Compound; Space group; Theory; Remark; Result
InNi2Ti2; P4/mbm, no. 127; PBEsol; -; volume 14.5 Å³ per atom
GaCuPdBa; R3m, no. 160; HSE06; doubtful; mean Fermi velocity 6.062 10⁵ m/s